First-principles data

C6H13HgNO2Se (P2_1, no. 4) was studied in r2SCAN+rVV10, where its per-atom electron population of the occupied C(2p) states equals 2.9, its mean energy of the filled carbon 2p states measured from the valence band edge equals -5.31 eV, its per-atom electron population of the occupied O(2p) states equals 4.7, its mean energy of the filled oxygen 2p states measured from the valence band edge equals -3.88 eV, its per-atom electron population of the occupied Se(4p) states equals 4.0 and its mean energy of the filled selenium 4p states measured from the valence band edge equals -1.85 eV.
Within r²SCAN, LaPd3Al2 (P6/mmm) is found to have a per-atom electron population of the occupied La(5d) states of 2.1, an EF-referenced center of mass of the occupied La 5d partial DOS of -2.68 eV, a per-atom electron population of the occupied La(4f) states of 0.2, an EF-referenced center of mass of the occupied La 4f partial DOS of -2.27 eV, a per-atom electron population of the occupied Pd(4d) states of 9.3 and an EF-referenced center of mass of the occupied Pd 4d partial DOS of -3.77 eV.
Within r²SCAN, Ga4ZnCo (Ibam, no. 72) is found to have a per-atom electron population of the occupied Ga(4p) states of 2.2 and an EF-referenced center of mass of the occupied Ga 4p partial DOS of -4.09 eV.
Within r²SCAN, Sn3InAg (C2/m, no. 12) is found to have a per-atom electron population of the occupied Ag(4d) states of 9.8, an EF-referenced center of mass of the occupied Ag 4d partial DOS of -5.22 eV, a per-atom electron population of the occupied In(5s) states of 1.4, an EF-referenced center of mass of the occupied In 5s partial DOS of -4.79 eV, a per-atom electron population of the occupied In(5p) states of 1.8 and an EF-referenced center of mass of the occupied In 5p partial DOS of -3.67 eV.
SnPd2Mg3 (Cmmm, no. 65) was studied in r²SCAN, where its per-atom electron population of the occupied Pd(4d) states equals 9.6, its EF-referenced center of mass of the occupied Pd 4d partial DOS equals -3.18 eV, its per-atom electron population of the occupied Sn(5s) states equals 1.6, its EF-referenced center of mass of the occupied Sn 5s partial DOS equals -7.83 eV, its per-atom electron population of the occupied Sn(5p) states equals 3.7 and its EF-referenced center of mass of the occupied Sn 5p partial DOS equals -3.20 eV.
Ca2Pd3ZnAs4 (P-4m2) was studied in r²SCAN, where its per-atom electron population of the occupied As(4p) states equals 4.0 and its EF-referenced center of mass of the occupied As 4p partial DOS equals -3.78 eV.
Within r²SCAN, RuYLa2 (Cmcm, no. 63) is found to have a per-atom electron population of the occupied Ru(4d) states of 7.4 and an EF-referenced center of mass of the occupied Ru 4d partial DOS of -2.06 eV.
EuClF (P4/nmm, no. 129) was studied in r²SCAN, where its per-atom electron population of the occupied Eu(5d) states equals 0.8, its mean energy of the filled europium 5d states measured from the valence band edge equals -6.90 eV, its per-atom electron population of the occupied Eu(4f) states equals 7.0, its mean energy of the filled europium 4f states measured from the valence band edge equals -0.10 eV, its per-atom electron population of the occupied Cl(3p) states equals 5.4 and its mean energy of the filled chlorine 3p states measured from the valence band edge equals -5.78 eV.
MnGdCl6 (C2, no. 5) was studied in r2SCAN+U+rVV10, where its per-atom electron population of the occupied Gd(5d) states equals 1.6, its per-atom electron population of the occupied Gd(4f) states equals 7.1, its mean energy of the filled gadolinium 4f states measured from the valence band edge equals -3.86 eV, its per-atom electron population of the occupied Mn(3d) states equals 5.1, its mean energy of the filled manganese 3d states measured from the valence band edge equals -3.97 eV and its per-atom electron population of the occupied Cl(3p) states equals 5.4.
Zn6MgY2 (P-3m1, no. 164) was studied in r²SCAN, where its per-atom electron population of the occupied Y(4d) states equals 2.7, its EF-referenced center of mass of the occupied Y 4d partial DOS equals -1.80 eV, its per-atom electron population of the occupied Zn(3d) states equals 10 and its EF-referenced center of mass of the occupied Zn 3d partial DOS equals -7.44 eV.
Within r²SCAN, GaIr2Y2 (Immm, no. 71) is found to have a per-atom electron population of the occupied Ga(4p) states of 2.3 and an EF-referenced center of mass of the occupied Ga 4p partial DOS of -3.44 eV.
Within r2SCAN+rVV10, ZrGeCl6 (C2/m, no. 12) is found to have a per-atom electron population of the occupied Zr(4d) states of 2.4, a per-atom electron population of the occupied Ge(4s) states of 1.9, a mean energy of the filled germanium 4s states measured from the valence band edge of -5.79 eV, a per-atom electron population of the occupied Ge(4p) states of 1.5, a per-atom electron population of the occupied Cl(3p) states of 5.4 and a mean energy of the filled chlorine 3p states measured from the valence band edge of -2.61 eV.
Within r²SCAN, NiIrGaAl (P4mm) is found to have a per-atom electron population of the occupied Ni(3d) states of 8.9, an EF-referenced center of mass of the occupied Ni 3d partial DOS of -2.35 eV, a per-atom electron population of the occupied Ir(5d) states of 8.1, an EF-referenced center of mass of the occupied Ir 5d partial DOS of -3.67 eV, a per-atom electron population of the occupied Ga(4s) states of 1.0 and an EF-referenced center of mass of the occupied Ga 4s partial DOS of -8.34 eV.
Within r2SCAN+rVV10, MgSe2 (P6_3/mmc, no. 194) is found to have a per-atom electron population of the occupied Se(4p) states of 4.7 and a mean energy of the filled selenium 4p states measured from the valence band edge of -2.94 eV.
Within r2SCAN+rVV10, InAuMnTe3 (Cmcm, no. 63) is found to have a per-atom electron population of the occupied Mn(3d) states of 5.4, an EF-referenced center of mass of the occupied Mn 3d partial DOS of -3.55 eV, a per-atom electron population of the occupied Au(5d) states of 9.6, an EF-referenced center of mass of the occupied Au 5d partial DOS of -4.68 eV, a per-atom electron population of the occupied In(5s) states of 1.5 and an EF-referenced center of mass of the occupied In 5s partial DOS of -4.81 eV.
Within r²SCAN, ScPt9In2 (P4/mmm) is found to have a per-atom electron population of the occupied Sc(3d) states of 1.8, an EF-referenced center of mass of the occupied Sc 3d partial DOS of -3.02 eV, a per-atom electron population of the occupied Pt(5d) states of 9.0, an EF-referenced center of mass of the occupied Pt 5d partial DOS of -3.21 eV, a per-atom electron population of the occupied In(5s) states of 1.2 and an EF-referenced center of mass of the occupied In 5s partial DOS of -6.20 eV.
Y11Au4Al9 (Cmmm) was studied in r²SCAN, where its per-atom electron population of the occupied Y(4d) states equals 2.2, its EF-referenced center of mass of the occupied Y 4d partial DOS equals -2.25 eV, its per-atom electron population of the occupied Au(5d) states equals 9.5, its EF-referenced center of mass of the occupied Au 5d partial DOS equals -5.58 eV, its per-atom electron population of the occupied Al(3p) states equals 2.3 and its EF-referenced center of mass of the occupied Al 3p partial DOS equals -2.18 eV.
Within r²SCAN, Ti4Pb2O9F2 (C2/m, no. 12) is found to have a per-atom electron population of the occupied Pb(6s) states of 1.9, a mean energy of the filled lead 6s states measured from the valence band edge of -5.19 eV, a per-atom electron population of the occupied Pb(6p) states of 0.8, a mean energy of the filled lead 6p states measured from the valence band edge of -3.51 eV, a per-atom electron population of the occupied Ti(3d) states of 1.9 and a mean energy of the filled titanium 3d states measured from the valence band edge of -3.30 eV.
ULa10S16 (P-4, no. 81) was studied in r²SCAN, where its per-atom electron population of the occupied La(5d) states equals 1.7, its per-atom electron population of the occupied La(4f) states equals 0.2, its EF-referenced center of mass of the occupied La 4f partial DOS equals -3.58 eV, its per-atom electron population of the occupied U(6d) states equals 1.9, its per-atom electron population of the occupied U(5f) states equals 3.2 and its EF-referenced center of mass of the occupied U 5f partial DOS equals -0.98 eV.
Within r²SCAN, Sn4Cu8Sr3 (P6_3mc, no. 186) is found to have a per-atom electron population of the occupied Cu(3d) states of 9.8, an EF-referenced center of mass of the occupied Cu 3d partial DOS of -3.02 eV, a per-atom electron population of the occupied Sn(5s) states of 1.6, an EF-referenced center of mass of the occupied Sn 5s partial DOS of -7.56 eV, a per-atom electron population of the occupied Sn(5p) states of 3.7 and an EF-referenced center of mass of the occupied Sn 5p partial DOS of -2.53 eV.
Rb2HfMoN4 (I-4) was studied in r²SCAN, where its per-atom electron population of the occupied N(2p) states equals 4.2 and its mean energy of the filled nitrogen 2p states measured from the valence band edge equals -2.10 eV.
Within r2SCAN+rVV10, Tl2AcPuS4 (P2/m) is found to have a per-atom electron population of the occupied Tl(6s) states of 1.9, a mean energy of the filled thallium 6s states measured from the valence band edge of -4.78 eV, a per-atom electron population of the occupied Tl(6p) states of 0.9, a per-atom electron population of the occupied Ac(6d) states of 1.8, a per-atom electron population of the occupied Ac(5f) states of 0.4 and a mean energy of the filled actinium 5f states measured from the valence band edge of -2.86 eV.
Within r²SCAN, Ca2IrPt3Si4 (P-4m2) is found to have a per-atom electron population of the occupied Ir(5d) states of 8.2, an EF-referenced center of mass of the occupied Ir 5d partial DOS of -3.58 eV, a per-atom electron population of the occupied Pt(5d) states of 9.0, an EF-referenced center of mass of the occupied Pt 5d partial DOS of -4.64 eV, a per-atom electron population of the occupied Si(3p) states of 3.0 and an EF-referenced center of mass of the occupied Si 3p partial DOS of -4.25 eV.
Sn2GaPd9 (P4/mmm, no. 123) was studied in r²SCAN, where its per-atom electron population of the occupied Sn(5s) states equals 1.4, its EF-referenced center of mass of the occupied Sn 5s partial DOS equals -7.51 eV, its per-atom electron population of the occupied Sn(5p) states equals 2.4 and its EF-referenced center of mass of the occupied Sn 5p partial DOS equals -4.17 eV.